At the r2SCAN+rVV10 level, BaHfN$_{2}$ [P6$_{3}$/mmc, No. 194] shows a modulus of rigidity (G) of 102 GPa and an elastic modulus (E) of 252 GPa.

At the r2SCAN meta-GGA level, Zn$_{2}$AuAlS$_{4}$ [R$\bar{3}$m, No. 166] shows a modulus of rigidity (G) of 29 GPa and an elastic modulus (E) of 78 GPa.